Computed values

formula & system & theory & remark & result \\
\hline
a-In-Zn-O (cation ratio In:Zn = 1:1) & In atom (bonded to 4 O; 2.68 Å from the defect) at an O vacancy holding two H (charge 0; as two H on metals; the missing O was bonded to 3 In and 1 Zn; nearest metals Zn at 1.9 Å, In at 2.1 Å, In at 2.2 Å, In at 2.8 Å and In at 3.0 Å) & r²SCAN & such values missed their lab check, which had only other elements; a learned potential made the glass & nuclear quadrupole interaction constant C_Q(¹¹⁵In) 215 MHz; EFG asymmetry parameter η 0.45 \\
amorphous In-Ga-Zn oxide (In:Ga:Zn = 2:1:3) & In atom (bonded to 5 O at 2.05 to 2.21 Å), defect-free, quenched sample 7 & LAK on r²SCAN geometries & such values missed their lab check, which had only other elements; a learned potential made the glass & nuclear quadrupole interaction constant C_Q(¹¹⁵In) 102 MHz \\
amorphous In-Ga oxide (In:Ga = 2:1) & In atom (bonded to 5 O; 3.61 Å from the defect) at an O vacancy holding one H (charge -1; as H on metal; the missing O was bonded to 2 In and 1 Ga; nearest metals Ga at 1.9 Å, In at 2.2 Å, In at 2.3 Å, In at 3.0 Å and In at 3.6 Å) & LAK on r²SCAN geometries & such values missed their lab check, which had only other elements; a learned potential made the glass; it may ionize in a larger cell; metals trap two of the electrons, and in HSE06 such forms are almost never as stable as charge +1; includes a lasting rearrangement of the glass & nuclear quadrupole interaction constant C_Q(¹¹⁵In) -157 MHz \\
a-In-Zn-O (cation ratio In:Zn = 1:2) & In atom (bonded to 6 O; 2.62 Å from the defect) at two interstitial H from a split H2 (charge 0; as one H on metal and a hydroxyl; the metals nearest to either H are Zn at 1.6 Å, Zn at 2.4 Å, Zn at 2.4 Å, Zn at 2.5 Å and In at 2.6 Å) & LAK on r²SCAN geometries & such values missed their lab check, which had only other elements; a learned potential made the glass; the sign means little, as η is near 1 & nuclear quadrupole interaction constant C_Q(¹¹⁵In) 115 MHz \\
amorphous In-Ga-Zn oxide (In:Ga:Zn = 10:1:1) & In atom (neighbours O at 1.99, 2.05, 2.06 and 2.07 Å; nearest metal Zn at 3.15 Å; 2.17 Å from the defect) at an O vacancy (charge +2; the missing O was bonded to 4 In; nearest metals In at 2.0 Å, In at 2.2 Å, In at 2.3 Å, In at 2.3 Å and Ga at 3.4 Å) & HSE06 on r²SCAN geometries & such values missed their lab check, which had only other elements; a learned potential made the glass & nuclear quadrupole interaction constant C_Q(¹¹⁵In) -303 MHz; EFG asymmetry parameter η 0.65 \\
a-In-Ga-O (cation ratio In:Ga = 1:5) & In atom (bonded to 6 O at 2.04 to 2.46 Å), no defects, quench #4 & LAK on r²SCAN geometries & such values missed their lab check, which had only other elements; a learned potential made the glass & nuclear quadrupole interaction constant C_Q(¹¹⁵In) -274 MHz \\
a-In-Zn-O (cation ratio In:Zn = 5:1) & In atom (bonded to 5 O; 3.22 Å from the defect) at an O vacancy holding one H (charge +1; as H on metal; the missing O was bonded to 2 In and 1 Zn; nearest metals Zn at 1.9 Å, In at 2.2 Å, In at 2.5 Å, Zn at 3.2 Å and In at 3.2 Å) & LAK on r²SCAN geometries & such values missed their lab check, which had only other elements; a learned potential made the glass & nuclear quadrupole interaction constant C_Q(¹¹⁵In) 288 MHz \\
melt-quenched amorphous InGaZnO4 (quench rate 3 K/ps) & In atom (bonded to 5 O; 2.90 Å from the defect) at an O vacancy (charge +2; the missing O was bonded to 1 Ga and 2 Zn; nearest metals Zn at 2.1 Å, Ga at 2.1 Å, Zn at 2.9 Å, In at 2.9 Å and Ga at 3.1 Å) & r²SCAN & such values missed their lab check, which had only other elements; a learned potential made the glass; includes a lasting rearrangement of the glass & nuclear quadrupole interaction constant C_Q(¹¹⁵In) 171 MHz; EFG asymmetry parameter η 0.27 \\
In-Ga-Zn oxide (amorphous, 1:1:2 metal atomic ratio) & In atom (bonded to 4 O; to 5 O without the defect; 2.28 Å from the defect) at an O vacancy (charge +2; the missing O was bonded to 2 In and 1 Ga; nearest metals In at 2.3 Å, In at 2.3 Å, Ga at 3.2 Å, Ga at 3.3 Å and Ga at 3.3 Å) & r²SCAN & such values missed their lab check, which had only other elements; a learned potential made the glass; includes a lasting rearrangement of the glass & nuclear quadrupole interaction constant C_Q(¹¹⁵In) -237 MHz; EFG asymmetry parameter η 0.85 \\
In-Ga-Zn oxide (amorphous, 3:2:1 metal atomic ratio) & In atom (bonded to 6 O; 2.74 Å from the defect) at an O vacancy holding two H (charge +2; as one H on metal and a hydroxyl; the missing O was bonded to 1 In, 1 Ga and 1 Zn; nearest metals Zn at 1.9 Å, Ga at 1.9 Å, In at 2.3 Å, Ga at 3.3 Å and In at 3.7 Å) & r²SCAN & such values missed their lab check, which had only other elements; a learned potential made the glass & nuclear quadrupole interaction constant C_Q(¹¹⁵In) -291 MHz; EFG asymmetry parameter η 0.60 \\
amorphous In2O3 & In atom (bonded to 5 O; to 6 O without the defect; 2.55 Å from the defect) at an O vacancy holding one H (charge +1; as H on metal; the missing O was bonded to 4 In; nearest metals In at 2.2 Å, In at 2.3 Å, In at 2.3 Å, In at 2.6 Å and In at 3.9 Å) & HSE06 on r²SCAN geometries & such values missed their lab check, which had only other elements; a learned potential made the glass & nuclear quadrupole interaction constant C_Q(¹¹⁵In) -294 MHz \\
In-Ga-Zn oxide (amorphous, 4:1:1 metal atomic ratio) & In atom (bonded to 5 O; 3.60 Å from the defect) at interstitial H (charge +1; as a hydroxyl; nearest metals In at 2.5 Å, Zn at 2.5 Å, In at 2.6 Å, In at 2.8 Å and In at 3.0 Å) & r²SCAN & such values missed their lab check, which had only other elements; a learned potential made the glass; the sign means little, as η is near 1 & nuclear quadrupole interaction constant C_Q(¹¹⁵In) 192 MHz; EFG asymmetry parameter η 0.92 \\